DFT results

## Bi2Po2Te (space group R-3m), temperature: 300
scattering in proportion to the density of states in r2SCAN with spin-orbit coupling results
undoped Seebeck coefficient at 300 K (scattering rate proportional to the DOS): 10 uV/K